Computed values

At the ωB97M(2)//PBE0-D3(BJ) level, the gas-phase reaction Sn(NEt2)4 + H2S → Sn(NEt2)3(SH) + HNEt2 (remark: not checked against measurements; the reactants first form a complex; the barrier from the reactants' complex may be much higher) shows an enthalpy of activation at 298 K (one step, relative to separated reactants) of -0.6 kJ/mol.
According to DFT-r2SCAN, a Ga atom (with a share of the trapped electrons; neighbours O at 1.84, 1.98 and 2.01 Å; nearest metal Zn at 2.45 Å; 1.68 Å from the defect) at an O vacancy (charge 0; the missing O was bonded to 1 In, 1 Ga and 1 Zn; nearest metals Zn at 1.5 Å, Ga at 1.7 Å, In at 2.1 Å, Ga at 2.9 Å and Zn at 3.5 Å) in a-In–Ga–Zn–O with cation ratio In:Ga:Zn = 2:1:1 (remark: such values missed their lab check; a learned potential made the glass) has a C_Q (e²qQ/h) of ⁷¹Ga of -26.6 MHz and a quadrupolar asymmetry parameter ηQ of 0.46.
At the r2SCAN with half a core hole level, an O atom (neighbours Zn at 1.99 Å (which has 5 O), In at 2.00 Å (5 O), In at 2.05 Å (5 O)) in a-In–Ga–Zn–O with cation ratio In:Ga:Zn = 10:1:1 (defect-free, quenched sample 2, 1 eV broadening, energy scale calibrated to ZnO's measured peak) (remark: such values missed their lab check; a learned potential made the glass) shows an E_onset (O K-edge, σ = 0.25 Mb) of 530.94 eV, an absorption-weighted mean photon energy ⟨E⟩ at the O K edge from 528 to 548 eV of 538.82 eV, an E_peak (O K-edge XAS, peak 1 of 4) of 532.8 eV, an O K-edge photoabsorption peak location (no. 2 of 4) of 534.5 eV, a hν at O K-edge XAS peak 3 of 4 of 538.4 eV and an energy position of peak 4 of 4 in the O K-edge X-ray absorption near-edge structure of 545.2 eV.
According to HISS, O-site F in amorphous In-Zn mixed oxide ([In]:[Zn] = 1:1) (at an O site originally bonded to In at 2.10 Å, In at 2.14 Å, In at 2.17 Å, In at 2.18 Å) (remark: a learned potential made the glass; not checked against measurements; one site in one model) has a (-1/+1) CTL below the CBM of -0.97 eV.
At the transition-state theory with Eckart tunneling on PW6B95-D3(BJ)//ωB97X-D3(BJ) level, the addition reaction MoO2F2 + HCl → MoO(OH)ClF2 in the gas phase (remark: not checked against measurements; part of the path wasn't followed, so the barrier may be higher; may be far slower at low pressure) shows a log10 k at 100 °C (high-pressure limit, k in cm³ molecule⁻¹ s⁻¹) of -21.1, a log10 k at 200 °C (high-pressure limit, k in cm³ molecule⁻¹ s⁻¹) of -19.5, a log10 k at 300 °C (high-pressure limit, k in cm³ molecule⁻¹ s⁻¹) of -18.4 and a log10 k at 400 °C (high-pressure limit, k in cm³ molecule⁻¹ s⁻¹) of -17.6.
According to DFT (LDA), non-polar orthorhombic (Pbcn) HfO2 with Ga on 12.5% of the cation sites and Ta on 12.5% of the cation sites (stress-free, one quasi-random Hf24Ga4Ta4O64 cell) (remark: not checked against measurements) has a shortest pseudocubic lattice parameter of 4.828 Å, a middle pseudocubic lattice parameter of 5.082 Å and a largest pseudocubic lattice parameter of 5.600 Å.
At the rev-vdW-DF2//r2SCAN+rVV10 level, the reaction [C4H9S]* + MoO2Cl2 → Cl* + [C4H9S]MoO2Cl at a full inhibitor layer of butanethiol (bound by BuSH + OH* → C4H9S* + H2O; 5.2 per nm²) on amorphous InGaZnO4 with 6.9 OH/nm² (1.16 nm² cell) (remark: not checked against measurements; one patch of a glass that a learned potential made; the slab has a lower form) shows an energy change of reaction from isolated reactants to adsorbed products of -0.43 eV and a reaction energy to the fully separated products, referenced to the separated reactants of 0.22 eV.
According to DFT (LDA), (Ta, N) co-doped rutile TiO2 with 2 Ta replacing Ti and 2 N replacing O in 8 formula units (lowest arrangement found, stress-free, space group P1, the ideal rutile cell's axes a ≤ b) (remark: not checked against measurements; undoped rutile TiO2 comes out much too soft; includes local shifts around the defects) has an average a-axis polar displacement of titanium atoms of 0.026 Å, an average polar shift of Ti in the b direction of 0.014 Å, a mean Ti polar displacement along the c axis of 0.044 Å and a P_ionic from formal oxidation states of 8.0 μC cm⁻².
According to rev-vdW-DF2, RuO adsorbed on Ru(0001) precovered with 3.9 CO per nm² (1.02 nm² cell) (remark: this method missed its lab check on clean surfaces) has an energy of formation from Ru(s), H2O(g) and H2(g) of 1.19 eV and a change in adsorption energy relative to the clean surface (positive = weaker binding) of -0.03 eV.
According to DLPNO-CCSD(T)/CBS//B3LYP-D4 plus ωB97M-V/SMD solvation, the aqueous Si–H cleavage reaction between HF and Si(OSiH3)(SiH3)2-H (a molecular model of the native oxide layer on Si) (3 further explicit waters, etchant at 1 mol/L, associative path) (remark: this method missed its lab check; the change with temperature is unreliable) has a log₁₀(k_TST/s⁻¹) per bond (80 °C, [etchant] = 1 M) of -1.2.
According to r2SCAN ΔSCF on HSE06 geometries, an O atom (bonded to 1 H at 0.97 Å and 2 Al at 1.85 to 2.05 Å; bonded to the added H; 3.9 Å into the amorphous Al2O3 from the interface at the N face (000-1) of GaN) at interstitial H (charge +1; 3.5 Å into the amorphous Al2O3 from the interface at the N face (000-1) of GaN) in a stack of Al2O3 on GaN(0001) (remark: atoms' shifts narrowly missed their lab check; one small model of the interface; the glass has partly ordered; includes a wider rearrangement of the stack) has an O 1s core-level shift with respect to the mean binding energy in the interior of a-Al2O3 without the defect of 1.31 eV.
According to r2SCAN-D4/SMD//B3LYP-D4, the wet-etch step in which HCl in water breaks the In-N bond of the InN cluster model In(OH)F(H2O)-NHIn(OH)2(H2O) (3 further explicit waters, etchant at 1 mol/L, its parts already together, a path on which the metal first binds the new group) (remark: this method missed its lab check; includes the metal's uptake of water; the metal may hold too few waters; forms with a further bridge, which can be much lower, were left out) has a Gibbs free energy of the reactant complex relative to the separated reactants at 25 °C of -84.0 kJ/mol, a ΔG_TS1 relative to the sum of the isolated reactants (In–Cl bond making, T = 25 °C) of -49.9 kJ/mol, a relative Gibbs energy ΔG of the intermediate (bond uncleaved, incoming non-water group bound to the metal, 25 °C, separated reactants as zero) of -102.0 kJ/mol, a ΔG‡(TS2) with respect to the separated reactants for In–N bond scission at 25 °C of -33.5 kJ/mol and a G_rel of the product complex (25 °C, reference: infinitely separated reactants) of -88.3 kJ/mol.